When intermetallic VCoRuAl in F-43m is calculated with r²SCAN, the electrons per atom (filled shells, Al 3p) is 2.4 and the band centre from the Fermi level (filled shells, Al 3p) is -3.84 eV.
When Ba2SmReO6 (barium samarium rhenium oxide) in Fm-3m is calculated with r²SCAN, the electrons per atom (filled shells, O 2p) is 5.0 and the band centre from the Fermi level (filled shells, O 2p) is -4.43 eV.
We ran r²SCAN on Fe2SrOS2 in Pmmn and found that its elastic constant (C11) is 120 GPa, its elastic constant (C12) is 42.2 GPa, its elastic constant (C13) is 33.2 GPa, its elastic constant (C22) is 95.6 GPa, its elastic constant (C23) is 41.0 GPa and its elastic constant (C33) is 97.2 GPa.
We ran HSE06 on PbMnO3 (lead manganese oxide) in Pm-3m and found that its sizes of the largest moments within atomic spheres (Mn) is 2.71 μB.
We ran r²SCAN on Ca2MgO3 (calcium magnesium oxide) in P-3m1 and found that its quadrupole coupling size (Mg) is 3.29 MHz and its highest NQR line (Mg) is 0.986 MHz.
We ran r2SCAN+rVV10 on ScBi2 in I4/mmm and found that its bulk modulus is 37 GPa.
We ran r²SCAN on intermetallic SrPtIn4 in Pmma and found that its formation energy is -0.56 eV/atom.
When Tl2CaFeF6 in I4/mmm is calculated with r2SCAN+U, the nearest neighbours (Fe–F) is 2.01 Å, the nearest neighbours (Ca–F) is 2.23 Å and the nearest neighbours (Tl–F) is 3.04 Å.
When Bi4TaO8Cl in P4/mmm is calculated with r²SCAN, the formation energy is -1.76 eV/atom.
We ran r2SCAN shifted to the HSE06 gap on K3PbRh3O8 (potassium lead rhodium oxide) in R-3m and found that its calculated onset above band gap is 0.27 eV, its onset of direct absorption at 10 per μm is 2.90 eV, its direct absorption at 589 nm is 0.00 per μm and its efficiency of an ideal solar cell 0.5 μm thick by direct absorption is 6.0 %.
When Pb2Cs3I3Br4 in Immm is calculated with HSE06, the calculated least direct gap is 2.38 eV, the calculated band gap with spin-orbit coupling is 1.43 eV and the calculated least direct gap with spin-orbit coupling is 1.43 eV.
We ran r²SCAN on intermetallic Nb2Ni9Au in P4/mmm and found that its permittivity at 633 nm (ε1) is -4.3 and its permittivity at 633 nm (ε2) is 37.
When intermetallic CaPtAl5 in P4/mmm is calculated with r²SCAN, the permittivity at 633 nm (ε1) is -4.4 and the permittivity at 633 nm (ε2) is 28.
When intermetallic ScWMn4 in F-43m is calculated with r²SCAN, the plasma frequency is 1.82 eV, the rms Fermi velocity is 1.42 ×10⁵ m/s and the resistivity times mean free path is 22.6 ×10⁻¹⁶ Ω m².
When intermetallic YAgGa6 in P4/mmm is calculated with r²SCAN, the volume is 19.1 Å³/atom.
We ran r²SCAN on intermetallic CaNiCu2 in R-3m and found that its width of hyperbolic range is 0.02 eV and its mean interband ε2 from 800 to 2500 nm is 14.
We ran r2SCAN+rVV10 on C14H9LaN2O10 in P-1 and found that its electrons per atom (filled shells, La 4f) is 0.2, its band centre from the valence band top (filled shells, La 4f) is -2.04 eV, its electrons per atom (filled shells, C 2p) is 2.4, its band centre from the valence band top (filled shells, C 2p) is -5.07 eV, its electrons per atom (filled shells, O 2p) is 4.7 and its band centre from the valence band top (filled shells, O 2p) is -2.95 eV.
We ran r²SCAN on intermetallic Ca8Mg2Cu in C2/m and found that its colour CIELAB (L*) is 85, its colour CIELAB (a*) is 0.00, its colour CIELAB (b*) is 13 and its colour CIELAB (C*) is 13.
When intermetallic PtAu7Zn4 in P-1 is calculated with r²SCAN, the mean Bader charge (Pt) is -0.48 e, the mean Bader charge (Au) is -0.30 e and the mean Bader charge (Zn) is 0.65 e.
We ran r²SCAN on CaSnF4 (calcium tin fluoride) in P4/mmm and found that its electron effective mass is 0.59 m_e.
We ran r²SCAN on intermetallic La2AuGa3 in Fmmm and found that its absorption of a small sphere in water (400 to 700 nm) is 19 μm²/μm³ and its absorption of a small sphere in water (700 to 1350 nm) is 7.6 μm²/μm³.
We ran r2SCAN+rVV10 on MgPtF6 (magnesium platinum fluoride) in C2/m and found that its hole density of states mass is 11 m_e, its effective density of valence states at 300 K is 9.6e+20 per cm³ and its distance to the next valence band is 0.20 eV.
We ran r²SCAN on Co3Ga in Pmmn and found that its site moments (Ga) is -0.06 μB.
When Rb2HgI2F2 in I4/mmm is calculated with r2SCAN+rVV10, the electrons per atom (filled shells, F 2p) is 5.8 and the band centre from the valence band top (filled shells, F 2p) is -2.38 eV.
When Sr6YMnB6O18 in P-1 is calculated with r2SCAN+U, the magnetic moment is 0.12 μB/atom.
We ran HSE06 on BiMnO4 (bismuth manganese oxide) in I41/a and found that its sizes of the largest moments within atomic spheres (Mn) is 1.60 μB.
When NaMnP (sodium manganese phosphide) in P4/nmm is calculated with r²SCAN, the bulk over shear modulus is 1.36, the longitudinal sound speed is 5.29 km/s, the transverse sound speed is 3.22 km/s, the mean sound speed is 3.56 km/s, the Debye temperature is 399 K and the minimum lattice thermal conductivity is 0.93 W/(m K).
We ran r2SCAN shifted to the HSE06 gap on KY2NbO6 (potassium yttrium niobium oxide) in C2/m and found that its refractive index at long wavelengths is 1.95, its electronic permittivity is 3.79, its refractive index at 589 nm is 1.98, its birefringence at long wavelengths is 0.018, its birefringence at 589 nm is 0.021 and its Abbe number is 40.
We ran r2SCAN+rVV10 on RbKZn2Br6 in C2/c and found that its nearest neighbours (Zn–Br) is 2.34 Å, its nearest neighbours (K–Br) is 3.26 Å and its nearest neighbours (Rb–Br) is 3.50 Å.
When intermetallic TiRu4Al3 in I4/mmm is calculated with r²SCAN, the colour CIELAB (L*) is 69, the colour CIELAB (a*) is 1, the colour CIELAB (b*) is -7 and the colour CIELAB (C*) is 7.
When La10Ge3Bi3 in P-62m is calculated with r²SCAN, the quadrupole coupling size (Bi) is 188 MHz and the highest NQR line (Bi) is 31.4 MHz.
We ran r2SCAN+rVV10 on intermetallic Sr4Pd2Bi5 in P2/m and found that its wavelength (dip in reflectance) is 600 nm and its reflectance (dip in reflectance) is 45 %.